- N2H4 on O-precovered Ru(10-15) (8.9 O/nm²), cell cross-section 1.35 nm^2: r²SCAN+rVV10//rev-vdW-DF2 (remark: the same calculation in rev-vdW-DF2 missed its lab check on clean surfaces; the layer rearranges into a higher form than its reference, and a lower one may exist; the search may have missed a lower arrangement of the layer) Ead (negative = bound) -2.40 eV, ΔE_ads relative to the clean surface (positive = weaker adsorption) -0.16 eV
- CHC-precovered Rh(111) (4.0 CHC per nm²) with adsorbed H2, cell cross-section 1.01 nm^2: optB88-vdW//rev-vdW-DF2 (remark: the same calculation in rev-vdW-DF2 missed its lab check on clean surfaces; the surface itself rearranges; an adsorbed state may be short-lived) Ead (negative = bound) -0.23 eV